Computed values

| crystal | system | method | Si–H distance of the newly created bond at the product geometry [Å] |
|---|---|---|---|
| SiO2(101) surface in the α-cristobalite phase with a silanol number of 4.9 OH/nm² (single silanols) | etch step (*O)2(*S)SiF + H(g) → (*O)2SiHF + *S• (H• breaking the Si-S back bond, from the Si side; S in place of one of the site's O neighbours), 1.63 nm² slab model | r2SCAN+rVV10 | 1.49 |